Within r2SCAN, Zr5CuBi3 [P63/mcm] is found to have a density of states at the Fermi energy of 0.50 per eV per atom.

Within r2SCAN, Mn2Ni3Ir3 [Pmmm] is found to have a density of states at the Fermi energy of 0.86 per eV per atom.

NaCl-type HoS was studied in r2SCAN, where its density of states at the Fermi energy equals 0.42 per eV per atom.

Within r2SCAN, Y3MgIr2PdZn2 [Amm2] is found to have a density of states at the Fermi energy of 0.63 per eV per atom.

Y4Ni3Al16 [P4/mmm, tetragonal] was studied in r2SCAN, where its density of states at the Fermi energy equals 0.23 per eV per atom.

Pt3Ga7 [Im-3m, cubic] was studied in r2SCAN, where its density of states at the Fermi energy equals 0.23 per eV per atom.

Ca5GaGe2 [I4/mcm, tetragonal] was studied in r2SCAN, where its density of states at the Fermi energy equals 0.41 per eV per atom.

Within r²SCAN+rVV10, Sn6As2Te3Se [C2/m, monoclinic] is found to have a density of states at the Fermi energy of 0.43 per eV per atom.

Within r2SCAN, ScMg2Rh [Cmcm, orthorhombic] is found to have a density of states at the Fermi energy of 0.55 per eV per atom.

Within r2SCAN, Ba2AgAuZn [P21/m] is found to have a density of states at the Fermi energy of 0.56 per eV per atom.

Within r²SCAN+rVV10, Ba2SrSb2 [P4/mbm, tetragonal] is found to have a density of states at the Fermi energy of 0.076 per eV per atom.

RbAg4Cu3F12 [Im-3, cubic] was studied in r²SCAN+U, where its density of states at the Fermi energy equals 0.29 per eV per atom.

Within r2SCAN, NiCu3Au4 [Pmmm] is found to have a density of states at the Fermi energy of 0.39 per eV per atom.

HfZr2Rh [Cmcm] was studied in r2SCAN, where its density of states at the Fermi energy equals 0.98 per eV per atom.

Cu2MnTi3Se8 [R-3m, rhombohedral] was studied in r2SCAN, where its density of states at the Fermi energy equals 0.28 per eV per atom.

Y12Pd6Bi [Im-3, cubic] was studied in r2SCAN, where its density of states at the Fermi energy equals 0.53 per eV per atom.

MnCo2ZnC [P4/mmm] was studied in r2SCAN, where its density of states at the Fermi energy equals 0.65 per eV per atom.

Within r2SCAN, RhPt [R-3m] is found to have a density of states at the Fermi energy of 1.64 per eV per atom.

Y6Zn23 [Fm-3m, cubic] was studied in r2SCAN, where its density of states at the Fermi energy equals 0.31 per eV per atom.

Within r2SCAN, U2CoC2H [Immm, orthorhombic] is found to have a density of states at the Fermi energy of 0.79 per eV per atom.

SrLa2Rh [P63/mmc] was studied in r2SCAN, where its density of states at the Fermi energy equals 0.76 per eV per atom.

Within r2SCAN, Sr3Au2In4 [C2/m] is found to have a density of states at the Fermi energy of 0.46 per eV per atom.

Within r2SCAN, Sc2RuAl [P4/mmm] is found to have a density of states at the Fermi energy of 0.38 per eV per atom.

Within r2SCAN, La2PdPt4Sn3 [P-4m2] is found to have a density of states at the Fermi energy of 0.60 per eV per atom.

NbFeIrPt [I-4m2, tetragonal] was studied in r2SCAN, where its density of states at the Fermi energy equals 0.51 per eV per atom.

Within r2SCAN, Ca8Pd5Au [I-4] is found to have a density of states at the Fermi energy of 0.42 per eV per atom.

Ra2LuPoO6 [Fm-3m] was studied in r2SCAN, where its density of states at the Fermi energy equals 0.28 per eV per atom.

Within r2SCAN, SrY3Mg4 [P4/mmm, tetragonal] is found to have a density of states at the Fermi energy of 0.88 per eV per atom.

Within r2SCAN, Sr2CuAu3Zn4 [P-4m2, tetragonal] is found to have a density of states at the Fermi energy of 0.41 per eV per atom.

Within r2SCAN, Sr7YbIr2O12 [R32, rhombohedral] is found to have a density of states at the Fermi energy of 0.39 per eV per atom.

Ba3Ca2Sb4 [C2/m] was studied in r²SCAN+rVV10, where its density of states at the Fermi energy equals 0.061 per eV per atom.

BaAuIn [P-62m] was studied in r2SCAN, where its density of states at the Fermi energy equals 0.62 per eV per atom.